Simulation summary

- α-cristobalite SiO₂(101) slab with 4.9 single Si–OH groups per square nanometer of surface, reaction O-Ta(NMe2)4* → O-TaH(NMe2)3* + MeN=CH2 (β-hydride elimination; following O-H* + Ta(NMe2)5 → O-Ta(NMe2)4* + HNMe2; the grafted Ta is bonded to one O of the surface), slab area 1.63 nm² per cell: rev-vdW-DF2//r²SCAN+rVV10 (remark: not checked against measurements; a lower path may exist; the saddle may be that of another motion) activation energy 1.80 eV, backward activation energy from the adsorbed product complex 0.09 eV, largest energy rise from any state to any later state along the reaction coordinate, including product desorption 2.08 eV